HSE06 predicts that P_Si-F_C in 4H-carborundum (4H polytype, charge +1, spin 1/2, on the hexagonal site of Si and the quasi-cubic site of C, about C1 symmetry, nucleus: C with 1 P at 1.87 Å and 3 Si at 1.88 to 1.91 Å, 4.88 Å from the atom with the most spin) has an A(¹³C) principal value (smallest in magnitude) of 28.2 MHz, a principal ¹³C hyperfine coupling constant of intermediate magnitude of 28.5 MHz, a principal ¹³C hyperfine coupling constant of largest magnitude of 35.3 MHz and a core contribution to A_iso(¹³C) of -1.84 MHz.